1. Ge2 Ni2 Rh1 Sc3 Si1 (Amm2): r²SCAN formation energy -0.93 eV per atom